* Li6NBr3 (P21/c): r²SCAN net moment 0.00 μB/atom
* ScPdSn (P-62c, hexagonal): r²SCAN net moment 0.00 μB/atom
* Na2Ni3O5 (P-1, triclinic): r²SCAN+U net moment 0.00 μB/atom
* Cr3Al (R-3m, rhombohedral): r²SCAN net moment 0.00 μB/atom
* AgCdF3 (R3c, rhombohedral): r²SCAN net moment 0.00 μB/atom
* LiCr(CO3)2 (R-3, rhombohedral): r²SCAN (remark: the magnetic order is undecided) net moment 0.30 μB/atom
* YPtAs (P6_3/mmc, hexagonal): r²SCAN net moment 0.00 μB/atom
* BiNiO4 (I4_1md, tetragonal): HSE06 net moment 0.17 μB/atom
* WMoO4 (P21/c): r²SCAN+U net moment 0.67 μB/atom
* lanthanum tetraboride (P4/mbm, tetragonal): r²SCAN net moment 0.00 μB/atom
* TaCo3 (R-3m, rhombohedral): GGA-PBEsol net moment 0.00 μB/atom
* SrZn2As2 (P-3m1, trigonal): r²SCAN net moment 0.00 μB/atom
* ceria (CeO2) (Fm-3m, cubic): HSE06 net moment 0.00 μB/atom
* α-LiMgP: r²SCAN net moment 0.00 μB/atom
* CeNi2Sn2 (P4/nmm, tetragonal): r²SCAN net moment 0.00 μB/atom
* lithium calcium silicate (I-42m, tetragonal): HSE06 net moment 0.00 μB/atom
* Cs2Ba2O3 (R-3m, rhombohedral): r²SCAN net moment 0.00 μB/atom
* ThCu4Hg (F-43m, cubic): r²SCAN net moment 0.00 μB/atom
* aluminum monoselenide (R3m, rhombohedral): r²SCAN+rVV10 net moment 0.00 μB/atom
* Li5SbO5 (C2/m, monoclinic): r²SCAN net moment 0.00 μB/atom
* Rb2Th(AsO4)2 (P2_1/c, monoclinic): r²SCAN+rVV10 net moment 0.00 μB/atom
* Ti2Cu3 (I4/mmm, tetragonal): r²SCAN (remark: the magnetic order is undecided) net moment 0.00 μB/atom
* SrAg2SiS4 (I222): r²SCAN+rVV10 net moment 0.00 μB/atom
* La3Co (Pnma, orthorhombic): GGA-PBEsol net moment 0.00 μB/atom
* Fe2Ge3 (R-3c, rhombohedral): r²SCAN net moment 0.00 μB/atom
* LiNbO3-type magnesium metastannate: r²SCAN net moment 0.00 μB/atom
* orthorhombic neodymium chromite: r²SCAN+U (remark: 4f moments left out) net moment 0.00 μB/atom
* PrRuGe (P4/nmm, tetragonal): r²SCAN (remark: 4f moments left out) net moment 0.00 μB/atom
* Sc3Ga5TaO14 (P321, trigonal): r²SCAN net moment 0.00 μB/atom
* NaCa3Fe3AlSi8O24 (P1, triclinic): r²SCAN+U (remark: the magnetic order is undecided) net moment 0.10 μB/atom
* Li4Pt3Si (R32, rhombohedral): r²SCAN net moment 0.00 μB/atom
* Eu2IrGa3 (Cm, monoclinic): r²SCAN net moment 2.29 μB/atom